AlN, Si-Ti pair (Si_Al–Ti_Al), charge +1, spin 1/2, about C1 symmetry, nucleus: Al with 4 N at 1.88 to 1.89 Å, 3.14 Å from the atom with the most spin; r²SCAN on HSE06 geometries; quadrupole coupling eQVzz/h of ²⁷Al -1.78 MHz; net spin on the atom (in its Voronoi cell) 0.003 electrons